Calculated properties

We ran DFT (PBEsol) on the band of the O-H stretch of hydrogen-bonded OH bonded to Al and Si (one mode per cell) at the reacting site after the step Al-O-H* + HfCl4 → Al-O-HfCl3* + HCl (earlier: AlMe3 monomer binds at O-H and loses Me as CH4, then H2O replaces the grafted group's Me with OH, releasing CH4 (twice)) on Q³ α-cristobalite SiO$_2$(101) surface (4.9 SiOH nm⁻²) (A$_{cell}$ = 1.6 nm²) (remark: not checked against measurements; the product may have lower forms; rough, from few k-points) and found that its infrared intensity (per cell, summed over both in-plane directions) is 1500 km/mol.

We ran transition-state theory on RPBE//r²SCAN+rVV10 on the etch step (*NH)(*O)SiF2 + HF(g) + H2O(g) → (*O)SiF3···*NH2 + H2O(g) (HF adding across the Si-N back bond, with H2O as the proton's relay; once the site has reacted with 1 HF) on a-Si$_2$N$_2$O slab carrying 1.7 NH$_2$, 3.4 OH and 3.4 NH per nm² of surface (Si site with initial bond lengths Si–F 1.58 and 1.60 Å, Si–O 1.62 Å, Si–N 1.68 Å, 1.18 nm² cell) (remark: r2SCAN+rVV10 missed its lab check on barriers; a higher saddle may lie on the way; a lower path may exist; its edge-sharing tetrahedra may be unusually reactive; one patch of a glass that a learned potential made; one site of one small amorphous model; the surface is metastable, as it has a lower form) and found that its log10 of the rate constant of crossing the barrier in s⁻¹ (from the adsorbed state, 25 °C) is -20.2, its log10 of the rate constant of crossing the barrier in s⁻¹ (from the adsorbed state, 250 °C) is -6.7 and its log10 of the rate constant of crossing the barrier in s⁻¹ (from the adsorbed state, 600 °C) is 0.4.

We ran LAK on r²SCAN geometries on BN in the cubic F-43m structure with 1.56% of the N atoms replaced by Si (1.3×10²¹ cm⁻³) (ordered doping, neutral 3m-symmetry centers, lattice parameters constrained to undoped r2SCAN values, excluding spin-orbit coupling) (remark: not checked against measurements; another form is close in energy, and other methods may prefer it) and found that its computed mean energy of the second-lowest minority-spin impurity band in the gap (above the valence band edge) is 2.70 eV, its computed bottom of the second-lowest minority-spin impurity band in the gap (above the valence band edge) is 2.47 eV, its computed top of the second-lowest minority-spin impurity band in the gap (above the valence band edge) is 2.91 eV, its filling of the second-lowest minority-spin impurity band in the gap is 0.0 %, its share on Si of the second-lowest minority-spin impurity band in the gap is 27 % and its share on Si's neighbors of the second-lowest minority-spin impurity band in the gap is 33 %.

We ran r²SCAN+rVV10//rev-vdW-DF2 on the reaction SiHCl$_3$* → SiHCl$_2$* + Cl* on Ni/Si-terminated NiSi(111) precovered with 1.9 (Cp) per nm² (lateral cell area: 1.54 nm²) (remark: the same calculation in rev-vdW-DF2 missed its lab check on clean surfaces' barriers; the surface itself rearranges; the layer rearranges into a higher form than its reference, and a lower one may exist; a lower path, on which other bonds change too, may exist; the clean surface was searched harder than the layer; the saddle is mainly another motion than the bond's breaking; the clean surface's cell may differ in width) and found that its energy of the transition state less that on the clean surface, both relative to the gas is 0.23 eV.

We ran DFT (r2SCAN) on Ru occupying Al sites at the coincidence-lattice interface of Al$_3$Sc(111) against N-terminated TiN(111) (area per solute 0.87 nm², supercell with 1:4 surface cells, rotation angle 0°, in-plane strains in TiN of -3.4% and -3.4%) (remark: not checked against measurements; an idealized interface, with no sites tried inside the TiN) and found that its segregation energy from a substitutional site in bulk Al3Sc (negative if bound) (most stable site) is -0.13 eV.

We ran r²SCAN+rVV10 on the removal of one surface atom as TiF4(g) on tetragonal SrTiO$_3$(001) with SrO termination, initially bare, after exchange of 9.9 O/nm², each for 2 F (A = 1.21 nm² per surface cell) (remark: not checked against measurements; a rebuilt layer, which a real surface needn't reach; an upper bound) and found that its removal energy (at the easiest site found, with any ligands taken from the surface) is 4.93 eV.

When V_O near the a-SiO$_2$/β-Ga$_2$O$_3$($\bar{2}$01) interface (z = 3.0 Å into a-SiO$_2$ (z = 0 at interface 1), bonding neighbors: 2 Si) is calculated with HISS (remark: one site in one model; not converged with the cell's size; the same calculation in HSE06 missed its lab check), the transition level above valence band of β-Ga2O3 (+2/0) is 3.57 eV.

When an O atom (bonded to 2 Ga and 1 Zn at 1.82 to 1.95 Å) (the higher in coupling of 2 such) in amorphous Ga-Zn oxide (Ga:Zn = 5:1) (defect-free, quenched sample 8) is calculated with LAK on r²SCAN geometries (remark: such values missed their lab check; a learned potential made the glass), the quadrupole coupling C_Q of ¹⁷O is 5.08 MHz.

When an O atom (bonded to 1 In and 3 Ga; 3.86 Å from the defect) at an O vacancy holding two H (charge 0; as two H on metals; the missing O was bonded to 2 In and 1 Ga; nearest metals Ga at 1.9 Å, Ga at 2.7 Å, In at 2.9 Å, Ga at 3.2 Å and In at 3.3 Å) in amorphous oxide of In and Ga in the atomic ratio 1:2 is calculated with DFT (r2SCAN) (remark: such values missed their lab check; a learned potential made the glass), the quadrupole coupling C_Q of ¹⁷O is -2.77 MHz and the field-gradient asymmetry η is 0.72.

We ran hybrid DFT (HSE06) on the hydrogen–zinc complex (H$_{i}$–Zn$_{Al}$) in α-Al$_2$O$_3$ in R$\bar{3}$c, rhombohedral (charge +2, spin 1, about C1 symmetry, nucleus: O with 4 Al at 1.88 to 2.03 Å, 4.46 Å from the atom with the most spin) and found that its isotropic ¹⁷O hyperfine coupling a is -12.5 MHz, its axial ¹⁷O hyperfine coupling b (A∥ = a + 2b) is -14.4 MHz, its quadrupole coupling eQVzz/h of ¹⁷O is -1.24 MHz, its field-gradient asymmetry η is 0.82, its net spin on the atom (in its Voronoi cell) is 0.167 electrons and its net s spin on the atom (in its PAW sphere) is 0.004 electrons.

When an In atom (bonded to 5 O at 2.09 to 2.20 Å) in amorphous oxide of In and Ga in the atomic ratio 3:1 (no defects, quench #8) is calculated with r²SCAN with semicore states (remark: such values missed their lab check, which had only other elements; a learned potential made the glass), the quadrupole coupling C_Q of ¹¹⁵In is -186 MHz.

We ran r²SCAN on r²SCAN+rVV10 geometries on an N atom (bonded to 2 H and C, and to Ir of the surface) of intact adsorbed tBuNH2 on pristine iridium (111) substrate (areal coverage of 0.98 per square nanometer) and found that its Bader charge of N (ground state) is -1.10 e, its Bader charge of N (with the core hole, counting its charge) is -1.24 e and its adsorbate's gain of Bader electrons with the core hole (which overstates the charge transfer) is 0.49.

When Rh(EtCp)(cod) adsorbed on Rh(111) precovered with 7.6 O per nm² (1.57 nm² cell, cod: 1,5-cyclooctadiene) is calculated with rev-vdW-DF2 (remark: this method missed its lab check on clean surfaces; includes a transfer of charge that depends on the cell, and is probably overstated; the layer has a lower arrangement that the search missed; the search may have missed a lower arrangement of the layer; it binds differently on the clean surface), the change in adsorption energy from the clean surface (positive if weaker) is 0.21 eV.

We ran rev-vdW-DF2 on CH$_3$F adsorbed on the Al/Ru-terminated RuAl(110) surface (remark: this method missed its lab check) and found that its adsorption energy (negative if bound) is -0.27 eV and its formation energy (against CH4(g), HF(g) and H2(g)) is 0.84 eV.

We ran optB88-vdW//rev-vdW-DF2 on the reaction Ru(C2H5)Cp(CO)2* → Ru(C2H4)Cp(CO)2* + H* on Ru(10-15) precovered with 8.9 O per nm² (lateral cell area: 1.69 nm²) (remark: the same calculation in rev-vdW-DF2 missed its lab check on clean surfaces' barriers; the layer rearranges into a higher form than its reference, and a lower one may exist; the layer has a lower arrangement that the search missed; the search may have missed a lower arrangement of the layer; further bonds break past the saddle) and found that its activation barrier from the adsorbed reactant is 1.54 eV.

We ran ωB97X-D3(BJ) on the gas-phase TS for protolytic formation of CH$_3$OSi(OCH$_3$)(PH$_2$)OCH$_3$ from Si(OCH$_3$)$_4$ and PH$_3$ with release of CH$_3$OH (on the S = 0 spin surface) and found that its Si-O distance (breaking bond) is 1.79 Å, its Si-O Mayer bond order (breaking bond) is 0.75, its H-P distance (breaking bond) is 1.97 Å, its H-P Mayer bond order (breaking bond) is 0.34, its Si-P distance (forming bond) is 2.80 Å and its Si-P Mayer bond order (forming bond) is 0.49.